DFT results

rev-vdW-DF2 predicts that the band of the O-H stretch of weakly hydrogen-bonded OH bonded to Si (the lower in wavenumber of 2 such; one mode per cell) at the reacting site before the step Hf-O-H* + HfCl4 → Hf-O-HfCl3* + HCl (earlier: HfCl4 binds at O-H and loses Cl as HCl, then H2O replaces the grafted group's Cl with OH, releasing HCl (three times)) on low-cristobalite SiO2(101) (single-silanol coverage: 4.9 nm⁻²) (1.6 nm² per periodic cell) has a mean length of the stretching bonds of 0.981 Å. rev-vdW-DF2 predicts that the band of the Si-H stretch of SiH bonded to three Si (2 modes per cell) at the reacting site before the step AsH3(g) → AsH2* + H* (at two bonded surface atoms (bare Si and bare Si)) on Si(110) with adsorbed H covering the rest of the surface (1.3 nm² per periodic cell) has a mean length of the stretching bonds of 1.509 Å.